Calculated properties

## theta-Al2O3 (space group C2/m), vacancy of Al, charge -1, spin 1, on the Al site with 4 O at a mean 1.77 Å, about C2h symmetry
PBEsol on HSE06 geometries results
sum of Al atomic spin populations: -0.02 electrons
sum of O atomic spin populations: 2.02 electrons